{"formula": "La11Ni4Ge6", "sg": "C2/m", "xc": "r2SCAN meta-GGA", "ΔE_f [eV atom⁻¹]": -0.74}
{"formula": "Ca3IrZn3 intermetallic", "sg": "C2/m", "xc": "r2SCAN meta-GGA", "ΔE_f [eV atom⁻¹]": -0.35}
{"formula": "C9H10ClNO5S", "sg": "P-1", "xc": "r2SCAN+rVV10", "ΔE_f [eV atom⁻¹]": -0.31}
{"formula": "Zr2AgAl intermetallic", "sg": "P4/mmm", "xc": "r2SCAN meta-GGA", "ΔE_f [eV atom⁻¹]": -0.28}
{"formula": "erbium cobalt germanide ErCoGe", "sg": "Pnma", "xc": "r2SCAN meta-GGA", "ΔE_f [eV atom⁻¹]": -0.67}
{"formula": "thallium manganese titanium telluride TlMnTiTe3", "sg": "P2_1/m", "xc": "r2SCAN+rVV10", "ΔE_f [eV atom⁻¹]": -0.62}
{"formula": "F5 O1 Rb3 V1", "sg": "I4mm", "xc": "r2SCAN+U", "ΔE_f [eV atom⁻¹]": -3.00}
{"formula": "lithium strontium osmium oxide LiSr2OsO6", "sg": "Fm-3m", "xc": "r2SCAN meta-GGA", "ΔE_f [eV atom⁻¹]": -2.24}
{"formula": "NH4V3O7", "sg": "P-1", "xc": "r2SCAN+U+rVV10", "ΔE_f [eV atom⁻¹]": -1.76}
{"formula": "indium(III) iodide (InI3)", "sg": "C2/c", "xc": "r2SCAN+rVV10", "ΔE_f [eV atom⁻¹]": -0.56, "experiment": "InI3 (P21/c): formation enthalpy = -57 kcal/mol (298 K)"}
{"formula": "HfTi intermetallic", "sg": "Cmcm", "xc": "r2SCAN meta-GGA", "ΔE_f [eV atom⁻¹]": 0.02}
{"formula": "Sc4Bi2O", "sg": "I4/mmm", "xc": "r2SCAN meta-GGA", "ΔE_f [eV atom⁻¹]": -1.36}
{"formula": "Ba2Ir3InSn4 intermetallic", "sg": "P-4m2", "xc": "r2SCAN meta-GGA", "ΔE_f [eV atom⁻¹]": -0.44}
{"formula": "radium vanadium selenide Ra3V2Se8", "sg": "R-3m", "xc": "r2SCAN+rVV10", "ΔE_f [eV atom⁻¹]": -1.49}
{"formula": "lead manganese chloride PbMnCl4", "sg": "I4_1/amd", "xc": "r2SCAN+U+rVV10", "ΔE_f [eV atom⁻¹]": -1.42}
{"formula": "yttrium scandium bismuth telluride YScBiTe", "sg": "R3m", "xc": "r2SCAN+rVV10", "ΔE_f [eV atom⁻¹]": -1.18}